cubic perovskite SrTiO3, hafnium replacing strontium by HSE06 => nearest-neighbour Hf–O distance, charge state +2 2.03 Å, off-centre displacement of the Hf atom at charge +2 0.77 Å
gaseous WO2H⁻, singlet, anion of: hydridodioxotungsten by PBE0-D3(BJ)//ωB97X-D3(BJ) (remark: a ground state's spin is unsure) => E(triplet) − E(singlet) -0.04 eV
a-Si3N4 with 4.3 NH2/nm² and 4.3 NH/nm², reaction [C2H3O2]* + Hf(OiPr)4 → OiPr* + [C2H3O2]Hf(OiPr)3 (Hf(OiPr)4 = tetraisopropoxohafnium) at a full inhibitor layer of acetic acid (bound by AcOH + NH2* → C2H3O2* + NH3; 4.3 per nm²), at a gas pressure of 10 Pa, in a 1.16 nm² simulation cell by transition-state theory on r2SCAN+rVV10 (remark: not checked against measurements; crowded by its periodic images; its edge-sharing tetrahedra may be unusually reactive; one patch of a glass that a learned potential made; the slab has a lower form; with estimated vibrations) => log₁₀ of the net reaction rate per surface site (s⁻¹) at 150 °C, side reactions ignored -22.7, log₁₀ of the net reaction rate per surface site (s⁻¹) at 250 °C, side reactions ignored -19.7, log₁₀ of the net reaction rate per surface site (s⁻¹) at 350 °C, side reactions ignored -17.6
wurtzite ZnO [P6_3mc, #186], silicon replacing zinc paired with nitrogen replacing oxygen, charge +1, atom: Si with 1 N at 1.69 Å and 3 O at 1.69 Å, part of the defect by r2SCAN ΔSCF (remark: such values missed their lab check; the frozen core may make Si's shifts 10 to 20% too large) => Si 2p XPS chemical shift vs. Si on the Zn site (q = +2) -1.12 eV, initial-state component of the Si 2p XPS chemical shift, referenced to silicon substituting for zinc in the +2 charge state -0.96 eV, Si 2p XPS shift due to final-state effects (referenced to silicon substituting for zinc in the +2 charge state) -0.16 eV
clean W(110) surface, surface W atom (bonded to 10 W, and to N of the adsorbate; 0.1 Å above the adsorbate-free surface's top heavy atom; one of 2 alike) beside intact adsorbed imidazole, at a coverage of 0.88/nm² by r2SCAN on r2SCAN+rVV10 geometries => ground-state Bader charge of W 0.31 e, Bader charge on W in the core-hole state, including the charge of the hole -0.26 e, highest minus lowest initial-state W 4f7/2 core-level shift (CLS) among like atoms 0.06 eV
clean Ru(0001) surface, N atom (in C8H24N4Ta; bonded to 2 C and Ta) of the adsorbed product of the step Ta(NMe2)5 → Ta(NMe2)4* + NMe2*, at a coverage of 0.99/nm² by r2SCAN+rVV10 (remark: the product may have lower forms) => length of the shortest nitrogen–carbon bond 1.44 Å, length of the longest nitrogen–carbon bond 1.45 Å, bonded N–Ta distance 2.08 Å, height h above the top non-H atom of the adsorbate-free slab 4.4 Å
3C-SiC, boron replacing silicon, 3C polytype, charge 0, spin 1/2, about C3v symmetry, nucleus: B with 3 C at 1.65 to 1.66 Å, part of the defect, 2.42 Å from the atom with the most spin by DD-PBE0 on HSE06 geometries => isotropic ¹¹B hyperfine coupling constant -0.39 MHz, dipolar hyperfine coupling T of ¹¹B (A∥ = a_iso + 2T) 2.06 MHz, C_Q(¹¹B) 3.73 MHz, Voronoi atomic spin population ρ 0.028 electrons
RuP3 [P-1, #2] by optB88-vdW//rev-vdW-DF2 (remark: not checked against measurements) => ΔH_f (from solid Ru and black phosphorus) -0.52 eV per atom
SiO2 on the polar faces of 4H-SiC, added C atom (bonded to 1 H at 1.10 Å, 1 O at 1.47 Å and 2 Si at 1.84 to 1.97 Å; 1.0 Å into the amorphous SiO2 from the interface at the Si face (0001) of 4H-SiC) at interstitial C (charge 0; 1.0 Å into the amorphous SiO2 from the interface at the Si face (0001) of 4H-SiC) in a stack by HSE06 ΔSCF (remark: atoms' shifts narrowly missed their lab check; one small model of the interface; a bond of the stack has broken; includes this model's interface dipole) => E_B(C 1s) − ⟨E_B⟩(C 1s inside defect-free 4H-SiC) 1.63 eV
amorphous In-Ga-Zn oxide (In:Ga:Zn = 5:1:6), Zn atom (bonded to 4 O; 3.79 Å from the defect) at an O vacancy holding one H (charge -1; as H on metal; the missing O was bonded to 3 In; nearest metals In at 1.9 Å, In at 2.2 Å, In at 2.4 Å, In at 2.5 Å and Ga at 3.6 Å) by LAK on r2SCAN geometries (remark: such values missed their lab check; a learned potential made the glass; it may ionize in a larger cell; metals trap two of the electrons, and in HSE06 such forms are almost never as stable as charge +1; includes a lasting rearrangement of the glass) => ⁶⁷Zn quadrupolar coupling constant C_Q -14.2 MHz
one Na atom on a free-standing trigonal-prismatic (1H) WSe2 monolayer missing two adjacent Se atoms from its upper face by HSE06+rVV10 on r2SCAN+rVV10 geometries (remark: the same calculation in r2SCAN+rVV10 missed its lab check) => binding energy at the most stable site, relative to the free atom (positive = bound) 2.13 eV, penetration transition-state energy vs. free atom 4.00 eV, energy relative to an adatom on the pristine sheet at its deepest site -1.40 eV, transition-state energy of through-layer migration, adatom on the pristine layer as reference 4.73 eV
bare Cu(111), reaction MoCl5 → MoCl5* (between the inhibitors) at a full inhibitor layer of butanethiol (bound by BuSH → C4H9S* + ½ H2; 6.1 per nm²), less one molecule per cell,, 1.48 nm² cell by optB88-vdW//r2SCAN+rVV10 (remark: not checked against measurements) => reaction energy from the separated reactants to the adsorbed products -1.29 eV
α-Al2O3, nickel replacing aluminum, charge +1, atom: Ni with 6 O at 1.88 to 1.90 Å, part of the defect by PBEsol ΔSCF on r2SCAN geometries (remark: such values missed their lab check, which had only other elements; less sure, as charge may have moved towards the hole) => Ni 2p core-level binding energy shift relative to interstitial Ni in charge state 0 6.73 eV
ZrAl3-type Pd3Tl [I4/mmm, #139], r2SCAN-optimized geometry by PBEsol => Fermi velocity averaged over the Fermi surface 4.54 ×10⁵ m/s
stepwise complex formation equilibrium [MoF3(H2O)3] + F⁻ ⇌ [MoF4(H2O)2]⁻ + H2O in aqueous medium by r2SCAN-D4/SMD//B3LYP-D4 with no outer waters (remark: the same calculation in ωB97M-V/SMD missed its lab check; the method's mean absolute error on like measurements is 8.8 log units) => binding constant expressed as log10 K at 25 °C 14.3
gas-phase reaction Ru(C2H5)Cp(CO)2 + SiCl(OSiH3)3 → RuCpCl(CO)2 + Si(OSiH3)3(CH2CH3), second reactant: a molecular model of a chloride; surface modeled: silica by ωB97X-D3(BJ) => length of the new ruthenium–chlorine bond in the first reaction product 2.37 Å, Ru-Cl Mayer BO (bond formed, product 1) 0.89, charge on Ru in the first product from Hirshfeld population analysis 0.33 e, d(Si–C) of the new bond in the second product 1.84 Å, Mayer bond order (MBO) of the newly formed Si–C bond in the second product 1.16, reaction-site Si charge in product 2 (Hirshfeld partitioning) 0.56 e